DFT results

HSEsol gives B3 beryllium telluride a volume of 21.9 A^3/atom. r2SCAN+rVV10 predicts that a (001) slab of monoclinic AsRuTe (space group P21/c) has a specific surface energy of 1.36 J/m2. r2SCAN, harmonic predicts that orthorhombic PtSc4Zn3 (space group Pmmm) has a r2SCAN maximum zone-center phonon frequency without the nonanalytic correction of 253 cm^-1, a softest unstable phonon frequency calculated with the r2SCAN functional (negative, or 0 if there is none) of -18 cm^-1, a lowest Γ-point optical phonon frequency (r2SCAN, negative if imaginary) of 31 cm^-1, a highest phonon frequency calculated with r2SCAN of 272 cm^-1 and a min. cell-doubling phonon freq. (r2SCAN, imaginary as negative) of -18 cm^-1. r2SCAN predicts that the (310) surface of AuTl8 (space group I4/mmm) has a specific surface energy of 0.31 J/m2.